Calculated properties

1. decomposition of AlCl3* to AlCl2* + Cl* over Al/Co-terminated CoAl(110) in the presence of coadsorbed CO (6.6 nm⁻²), cell cross-section 0.91 nm^2: r²SCAN+rVV10//rev-vdW-DF2 (remark: the same calculation in rev-vdW-DF2 missed its lab check on clean surfaces' barriers; the layer rearranges into a higher form than its reference, and a lower one may exist; the saddle has no imaginary mode on a rigid slab; the slab's lower magnetic state isn't used) forward activation barrier from the adsorbed reactant 1.24 eV
2. a-Ga-Zn-O (cation ratio Ga:Zn = 1:1), Ga atom (bonded to 4 O; 3.40 Å from the defect) at an O vacancy with one H 2.8 Å away (charge -1; as H on metal; the missing O was bonded to 2 Ga and 1 Zn; the metals nearest to the vacant site are Ga at 1.5 Å, Zn at 1.9 Å, Ga at 2.1 Å, Zn at 3.3 Å and Ga at 3.4 Å): DFT-r2SCAN (remark: such values missed their lab check; a learned potential made the glass; metals trap two of the electrons) nuclear quadrupole coupling constant C_Q of ⁷¹Ga -15.9 MHz, asymmetry parameter of the nuclear quadrupole interaction 0.82
3. t-phase ZrO2 (P42/nmc) with 6.25% Ga (cation-site basis) and 1.56% compensating O vacancies (O-site basis), polar-phase (001) in-plane lattice, ε∥ = -1%, this phase in its lowest-energy epitaxial orientation, single quasirandom Zr30Ga2O63 supercell: HSE06 on r²SCAN+rVV10 geometries (remark: the same calculation in r2SCAN+rVV10 missed its lab check) ΔE relative to the polar Pca2_1 film -0.9 meV per formula unit
4. amorphous indium gallium zinc oxide with an atomic ratio of In:Ga:Zn = 3:1:2, O atom (bonded to 1 In and 3 Zn; 3.57 Å from the defect) at interstitial H (charge +1; as a hydroxyl; nearest metals In at 2.4 Å, In at 2.4 Å, Ga at 2.4 Å, Zn at 2.6 Å and Zn at 3.2 Å): DFT-r2SCAN (remark: not checked against measurements; a learned potential made the glass; without the cell's charged background, about 0.2 eV higher per unit of positive charge; with the core hole its sign may differ) initial-state chemical shift of the O 1s binding energy from its mean in the defect-free film -0.39 eV, initial-state O 1s core-level shift (CLS) from the same atom's binding energy in the pristine structure 0.13 eV
5. Zn on Hf's site near the interface of amorphous HfO2 on amorphous In3GaZn2O8, 2.0 Å into the amorphous HfO2 from interface 1, at a site bonded to 8 O: DFT-HSE06 (remark: one site in one model; a metastable level; includes a wider rearrangement of the stack; involves a charge at which the stack's own anions bond to each other; this method missed its lab check; includes rebonding) optical (vertical) transition level ε_opt(+1→0) with respect to the valence band maximum of amorphous In3GaZn2O8 2.48 eV, relaxation energy after the vertical transition from charge +1 to 0 1.80 eV, optical (vertical) transition level ε_opt(0→+1) with respect to the valence band maximum of amorphous In3GaZn2O8 -0.40 eV, relaxation energy after the vertical transition from charge 0 to +1 1.08 eV, mass-weighted distortion ΔQ (+1/0) 6.2 amu^½ Å
6. pentatitanium trisilicide [P63/mcm, no. 193], C hopping between interstitial positions, top of the minimum-energy path for diffusion along [001], 3 Ti in the first coordination shell of C: DFT-r2SCAN (remark: rough, from a coarse k-mesh) trace of the relaxation volume tensor 7.1 Å^3
7. supported Ag4 cluster on low-cristobalite SiO2(101) covered with OSiMe3 at 2.4 groups/nm² and OH at 2.4 groups/nm², lowest total energy among the structures sampled, no cluster-surface reaction: HSE06+D3(BJ)//r²SCAN+rVV10 (remark: the same calculation in r2SCAN+rVV10 missed its lab check; may include a change of the surface itself; an atom lies within the surface) cluster binding energy per atom with respect to atoms in vacuum (> 0 if bound) 1.45 eV, splitting energy into 2-atom + 2-atom adsorbed clusters 0.82 eV
8. AlN (000-1) surface, 2×2, Al adatoms, otherwise adsorbate-free, reaction GaH(g) → GaH* (adsorption of a growth species), periodic surface cell, 1.00 nm²: ωB97M-V//r²SCAN+rVV10 (remark: not checked against measurements; a bond of the slab itself opens) adsorption energy E(surface + adsorbate) − E(surface) − E(free adsorbate) -2.22 eV
9. OH-terminated α-Al2O3(0001) with 15.3 bridging OH nm⁻², band of the bend of OH bonded to two Al (mixed with the rock of CH3 bonded to Al; the 2nd highest in wavenumber of 3 such; 2 modes per cell) at the reacting site after the step O-SiMe3* + Al2Me6 → O-Al2Me5* + SiMe4 (earlier: SiMe3(NMe2) binds at O-H and loses NMe2 as HNMe2), supercell cross-section 1.4 nm²: DFT-PBEsol (remark: not checked against measurements; the product may have lower forms; less sure, as it couples to atoms that were held) integrated IR absorption intensity per cell, polarised along the surface normal 12 km/mol
10. a parallel bilayer of GaSe-type AlSe on SnS2 in AbC CaaC stacking, sites lettered from the bottom, anions in capitals, strained to a common lattice: r²SCAN+rVV10 (remark: not checked against measurements) energy relative to AbC AbbA stacking 67.13 meV per unit cell, distance from the top atomic plane of the lower layer to the bottom atomic plane of the upper layer 3.870 Å, electrostatic potential step Δφ across the slab (vacuum above minus below) 10.0 mV
11. Si vacancy with added 3 H near the interface of HfO2/SiO2 on Si(001), 3.0 Å below the upper SiO2/Si(001) interface (interface 1), in the Si: HISS (remark: one site in one model; shallow levels aren't counted) most stable defect charge state with the Fermi energy at the top of the silicon valence band 1 e, stable charge state at the Si CBM -1 e
12. indium gallium zinc oxide [R3m, no. 160], Pb incorporated on the Zn sublattice, ordered model, q = +2, n_def = 1×10²⁰ cm⁻³, without phonon-carrier scattering: PBEsol (partly with r²SCAN force constants) + T-matrix and Boltzmann transport (remark: the same calculation in r2SCAN missed its lab check on dopants that give free carriers; the real, disordered material conducts heat much less well) average mass-only phonon-defect scattering rate at 0.5 THz 0.030 ns⁻¹, average mass-only phonon-defect scattering rate at 1 THz 0.69 ns⁻¹, average mass-only phonon-defect scattering rate at 1.5 THz 7.5 ns⁻¹, average mass-only phonon-defect scattering rate at 2 THz 110 ns⁻¹, average mass-only phonon-defect scattering rate at 3 THz 52 ns⁻¹, average mass-only phonon-defect scattering rate at 4 THz 35 ns⁻¹
13. HfO2 with the monoclinic P21/c structure and dual cation substitution by Y (9.38%) and V (9.38%), σ = 0, single SQS configuration, Hf26Y3V3O64: HSE06 on r²SCAN+rVV10 geometries (remark: not checked against measurements) energy relative to the polar orthorhombic Pca2_1 phase -33.1 meV per formula unit
14. TaN [P-6m2], Au on N's site, rich limits set by the pure elements or spontaneous vacancies, ignoring other compounds: RPBE on r²SCAN geometries (remark: not checked against measurements; may not be converged with the cell's size) defect formation energy of dissolved Au, Ta-rich chemical potentials, bulk Au reference 9.01 eV, defect formation energy of dissolved Au, N-rich chemical potentials, bulk Au reference 10.90 eV
15. gaseous Nb(NtBu)(OH), name: (tert-butylimido)(hydroxo)niobium: binary-encounter-Bethe (BEB) theory on G0W0 levels//ωB97X-D3(BJ) (remark: not checked against measurements; a ground state's spin is unsure) total electron-impact ionization cross section at 50 eV 21.7 Å², total electron-impact ionization cross section at 70 eV 22.7 Å², total electron-impact ionization cross section at 100 eV 22.0 Å², total electron-impact ionization cross section at 200 eV 17.3 Å², total electron-impact ionization cross section at 500 eV 10.2 Å², total electron-impact ionization cross section at 1000 eV 6.15 Å²
16. gas-phase reaction Ta(SiH3)F4 → Ta(SiH3)F3 + F: a collision-limit estimate on r²SCAN-D4//PBE0-D3(BJ) (remark: not checked against measurements) maximum possible log10 k∞ at 200 °C, k∞ in s⁻¹ -46.9, maximum possible log10 k∞ at 300 °C, k∞ in s⁻¹ -35.7, maximum possible log10 k∞ at 400 °C, k∞ in s⁻¹ -27.7
17. aqueous reaction Si(OH)3-NH2 + HF2⁻ (Si–N scission, SiN_x cluster model), 1 further explicit water, etchant at 1 mol/L, associative path: PBE0-D3(BJ)/SMD//B3LYP-D4 (remark: this method missed its lab check; with so few waters the separated reactants lie too high, so the etchant seems too reactive) complexation free energy at 25 °C (reactant complex minus separated reactants) 6.1 kJ mol⁻¹, Gibbs free energy of the first transition state (Si-F bond formation and H transfer) relative to the separated reactants at 25 °C 53.2 kJ mol⁻¹, free energy of intermediate 1 (adduct) at 25 °C with respect to the separated reactants 27.5 kJ mol⁻¹, ΔG(TS2, 2 H transfers) vs. separated reactants at 25 °C 39.2 kJ mol⁻¹, G(INT2, adduct) − G(separated reactants) at 25 °C -13.8 kJ mol⁻¹, Gibbs free energy of TS3 (Si-N bond cleavage) relative to the separated reactants at 25 °C -1.9 kJ mol⁻¹
18. Si2Cl6* dissociation into SiCl2SiCl3* and Cl* on Si-terminated TaSi2(10-12) with 5.2 preadsorbed I atoms per nm², cell cross-section 1.53 nm^2: RPBE//rev-vdW-DF2 (remark: the saddle has no imaginary mode on a rigid slab) transition-state energy referenced to the vapour-phase reactant 2.77 eV
19. indium(III) phosphide, As incorporated on the In sublattice, charge +1, spin 1/2, about Td symmetry, nucleus: As with 4 P at 2.45 to 2.47 Å, part of the defect, 2.45 Å from the atom with the most spin: DFT-HSE06 (remark: the isotropic part lacks core polarization; in a test radical the isotropic part was over 25% off the all-electron value) ⁷⁵As hyperfine principal component A1 (ordered by increasing magnitude) 3176 MHz, ⁷⁵As hyperfine principal component A2 (ordered by magnitude) 3176 MHz, largest-magnitude principal value of the ⁷⁵As hyperfine tensor 3176 MHz
20. SiF adsorbed on the silicon-terminated (112) face of tetragonal WSi2 already covered with 12.1 oxygen atoms per square nanometer, cell cross-section 1.24 nm^2: rev-vdW-DF2 (remark: this method missed its lab check on clean surfaces; the surface itself rearranges; the layer rearranges into a higher form than its reference, and a lower one may exist; an adsorbed state may be short-lived; may include a further rebuilding of the surface) reaction energy to form it from the gases HF, SiH4 and H2 -0.71 eV, E_ads − E_ads(clean surface), positive if weaker 0.58 eV
21. zircon-type hafnium orthosilicate, Sn incorporated on the Hf sublattice, charge: -1 e, spin state: S = 1/2, approximate point group: -42m (D2d): DFT-HSE06 (remark: this charge is never the stable one) N↑ − N↓ summed over all Hf atoms 0.01 electrons, N↑ − N↓ summed over all O atoms 0.51 electrons, N↑ − N↓ summed over all Si atoms 0.03 electrons, N↑ − N↓ summed over all Sn atoms 0.45 electrons
22. Pd in place of one Nb atom 3.3 Å below the Si-terminated NbSi2(10-12) surface: BEEF-vdW on rescaled rev-vdW-DF2 geometries (remark: the same calculation in rev-vdW-DF2 missed its lab check on pure metals) E_f(Pd_Nb) with respect to solid Pd and Nb 1.47 eV, seg. energy (ref. like site at depth 4.1 Å, negative favors this site) -0.38 eV
23. an As vacancy with added H near the interface of Al2O3 on cation-terminated In0.5Ga0.5As(001), 2.0 Å into the In0.5Ga0.5As from interface 1, the upper cation-terminated (001) face of In0.5Ga0.5As against Al2O3: DFT-HSE06 (remark: one site in one model; the passivant doesn't stay bonded at the defect; its depth differs with its charge) total spin moment in charge state +2 0.00 μ_B, nearest-neighbour distance of the H atom (H–O), q = +2 0.986 Å, IAO-based partial atomic charge on H at total charge +2 0.36 e
24. step in which surface-bound cyclopentadienyl reacts with one O adatom to leave the CCHCHCHCH ring and OH bound to Cu(111): harmonic transition-state theory on r²SCAN+rVV10//rev-vdW-DF2 (remark: the same calculation in rev-vdW-DF2 missed its lab check on barriers) log10 of the forward rate constant in s⁻¹ at 200 °C, per site at unit coverages 1.6, log10 of the forward rate constant in s⁻¹ at 300 °C, per site at unit coverages 3.5, log10 of the forward rate constant in s⁻¹ at 400 °C, per site at unit coverages 4.9, log₁₀(k_−1/s⁻¹), reverse step, per site with θ = 1 for each reacting adsorbate, T = 300 °C 8.4